Simulation summary

amorphous In-Zn oxide (In:Zn = 1:5), 60 Zn atoms, defect-free, quenched sample 6 | LAK on r2SCAN geometries (remark: such values missed their lab check; a learned potential made the glass) | mean abs(C_Q) of Zn-67 over all sites 21.1 MHz | site-averaged magnitude of the ⁶⁷Zn NMR quadrupolar coupling C_Q (5 sites with 3 O in the first coordination shell) 51.5 MHz | site-averaged magnitude of the ⁶⁷Zn NMR quadrupolar coupling C_Q (50 sites with 4 O in the first coordination shell) 18.9 MHz | site-averaged magnitude of the ⁶⁷Zn NMR quadrupolar coupling C_Q (5 sites with 5 O in the first coordination shell) 13.6 MHz
amorphous In-Zn-O with In:Zn = 1:3, 54 Zn atoms, defect-free, quenched sample 6 | r2SCAN with semicore states (remark: such values missed their lab check; a learned potential made the glass) | mean abs(C_Q) of Zn-67 over all sites 22.1 MHz | site-averaged magnitude of the ⁶⁷Zn NMR quadrupolar coupling C_Q (49 sites with 4 O in the first coordination shell) 20.7 MHz | site-averaged magnitude of the ⁶⁷Zn NMR quadrupolar coupling C_Q (3 sites with 5 O in the first coordination shell) 22.6 MHz
amorphous Ga-Zn-O with Ga:Zn = 5:1, defect-free | r²SCAN (remark: such values missed their lab check; a learned potential made the glass) | mean size of the quadrupole coupling C_Q of ⁶⁷Zn, highest of 8 quenched samples 23.5 MHz | 1σ of the mean absolute ⁶⁷Zn C_Q over 8 quenched samples 2.3 MHz | gallium-71 mean absolute C_Q (average of 8 quenched samples) 16.4 MHz | gallium-71 mean absolute C_Q (min of 8 quenched samples) 15.3 MHz | mean size of the quadrupole coupling C_Q of ⁷¹Ga, highest of 8 quenched samples 17.8 MHz | 1σ inter-sample scatter of the mean ⁷¹Ga NQCC magnitude, C_Q, over 8 quenched models 0.8 MHz
amorphous Ga-Zn-O with Ga:Zn = 2:1, 24 Zn atoms, defect-free, quenched sample 6 | r2SCAN with semicore states (remark: such values missed their lab check; a learned potential made the glass) | mean abs(C_Q) of Zn-67 over all sites 25.8 MHz | site-averaged magnitude of the ⁶⁷Zn NMR quadrupolar coupling C_Q (20 sites with 4 O in the first coordination shell) 24.2 MHz | site-averaged magnitude of the ⁶⁷Zn NMR quadrupolar coupling C_Q (3 sites with 5 O in the first coordination shell) 24.0 MHz
amorphous oxide with a metal composition of In:Ga:Zn = 5:1:6, defect-free | LAK on r2SCAN geometries (remark: such values missed their lab check; a learned potential made the glass) | mean size of the quadrupole coupling C_Q of ⁶⁷Zn, highest of 7 quenched samples 22.2 MHz | 1σ of the mean absolute ⁶⁷Zn C_Q over 7 quenched samples 0.6 MHz | gallium-71 mean absolute C_Q (average of 7 quenched samples) 16.5 MHz | gallium-71 mean absolute C_Q (min of 7 quenched samples) 12.6 MHz | mean size of the quadrupole coupling C_Q of ⁷¹Ga, highest of 7 quenched samples 18.6 MHz | 1σ inter-sample scatter of the mean ⁷¹Ga NQCC magnitude, C_Q, over 7 quenched models 2.1 MHz